DFT results

We ran r²SCAN on Ca$_2$YMg$_2$ intermetallic (space group Cmmm) and found that its magnetisation is 0.025 T and its spin polarisation at Fermi level is -7 %.
We ran HSE06 on Br4F2Rb2U (space group C2/m, no. 12) and found that its theoretical least direct gap is 3.47 eV.
We ran r²SCAN on MgPt3B (space group R-3m) (remark: metallic, and in good metals electrons carry most of the heat) and found that its bulk over shear modulus is 2.63, its longitudinal sound speed is 4.21 km/s, its transverse sound speed is 2.12 km/s, its mean sound speed is 2.37 km/s, its Debye temperature is 289 K and its minimum lattice thermal conductivity is 0.79 W/(m K).
We ran r²SCAN on the sodium copper telluride NaCu$_2$Te$_2$ (space group P$\bar{3}$m1) and found that its nearest neighbours (Cu–Te) is 2.58 Å and its nearest neighbours (Na–Te) is 3.21 Å.
We ran r²SCAN on recoil-free γ-ray resonance absorption by iridium-193 in YIr$_3$Cu$_2$ intermetallic (space group P6/mmm) and found that its isomer shift against Ir metal (Ir) is 0.93 mm/s.
When the erbium uranium oxide Er$_2$UO$_6$ (space group Immm) is calculated with r²SCAN, the mean electron mass is 3.50 m_e.
We ran r²SCAN on Cu$_{10}$Sn$_3$ intermetallic (space group P6$_3$/m) and found that its plasma frequency is 5.92 eV, its rms Fermi velocity is 9.70 ×10⁵ m/s, its resistivity times mean free path is 14.2 ×10⁻¹⁶ Ω m², its lowest plasma frequency is 5.62 eV, its highest plasma frequency is 6.06 eV and its resistivity times mean free path along best axis is 14.0 ×10⁻¹⁶ Ω m².
When Pd5AuBi4 (space group I4) is calculated with r²SCAN, the plasma frequency is 4.40 eV, the rms Fermi velocity is 6.24 ×10⁵ m/s, the resistivity times mean free path is 16.9 ×10⁻¹⁶ Ω m², the lowest plasma frequency is 4.40 eV, the highest plasma frequency is 4.42 eV and the resistivity times mean free path along best axis is 16.0 ×10⁻¹⁶ Ω m².
When the lanthanum aluminum rhodium oxide La$_3$Al$_2$RhO$_9$ (space group P$\bar{3}$m1) is calculated with r²SCAN, the r2SCAN gap without the coupling is 2.43 eV.
We ran HSE06 on EuHAsO4 (space group P2/c) and found that its theoretical least direct gap is 1.79 eV.
We ran HSE06 on C$_3$H$_7$MnNO$_6$ (space group Pna2$_1$) and found that its sizes of the largest moments within atomic spheres (Mn) is 4.29 μB.
When Ca2YIrO6 (space group P21/c) is calculated with r²SCAN, the theoretical band gap is 0.00 eV.